Experiment gives Ga2O3 (β, C2/m) a thermal conductivity of 21 W/(m K). Within DFT-PBEsol, Ga2O3 (space group P63/mmc) is found to have a lowest q = 0 optical phonon frequency ν_opt (minus sign if imaginary) of 91.43 cm-1, a κ_l,avg (300 K) of 6.332 W/m·K, a κ_L perpendicular to c at 300 K of 6.181 W/m·K, a c-axis lattice thermal conductivity at 300 K of 6.636 W/m·K and a κ_l,avg (300 K, no isotope scattering) of 6.361 W/m·K.

rhombohedral KPbSeI (space group R3m, #160) was studied in DFT-PBEsol, where its lowest q = 0 optical phonon frequency ν_opt (minus sign if imaginary) equals 52.82 cm-1, its average electronic part of the relative permittivity equals 6.059, its κ_l,avg (300 K) equals 1.159 W/m·K, its κ_L perpendicular to c at 300 K equals 1.294 W/m·K, its c-axis lattice thermal conductivity at 300 K equals 0.888 W/m·K and its κ_l,avg (300 K, no isotope scattering) equals 1.161 W/m·K.

γ-GaSe was studied in PET-MAD-S 1.6+D3(BJ) (machine-learned potential), where its lowest q = 0 optical phonon frequency ν_opt (minus sign if imaginary) equals 57.95 cm-1.

Within r2SCAN+D3(BJ), orthorhombic SiH3I (space group Pmn2_1, #31) (at 1.5 GPa) is found to have a lowest q = 0 optical phonon frequency ν_opt (minus sign if imaginary) of 47.15 cm-1.

tetragonal CsBe4P2As (space group P4/mmm, #123) was studied in DFT-r2SCAN, where its lowest q = 0 optical phonon frequency ν_opt (minus sign if imaginary) equals 66.84 cm-1, its κ_l,avg (300 K) equals 8.471 W/m·K, its κ_L perpendicular to c at 300 K equals 11.15 W/m·K, its c-axis lattice thermal conductivity at 300 K equals 3.110 W/m·K and its κ_l,avg (300 K, no isotope scattering) equals 8.471 W/m·K.

Ni2AuCd (space group P4/mmm) (+1% uniaxial strain along [100], other dimensions held) was studied in PET-MAD-S 1.6 (machine-learned potential), where its lowest q = 0 optical phonon frequency ν_opt (minus sign if imaginary) equals 86.97 cm-1.

rock salt CaO ([110] axis strained by +3%, remaining dimensions unchanged) was studied in PET-OMat-S+D3(BJ) (machine-learned potential), where its lowest q = 0 optical phonon frequency ν_opt (minus sign if imaginary) equals 241.9 cm-1.

Within HSE06+D3, CdI2-type VI2 (space group P-3m1) (-1.5% uniaxial strain along [1-100]) is found to have a lowest q = 0 optical phonon frequency ν_opt (minus sign if imaginary) of 87.81 cm-1.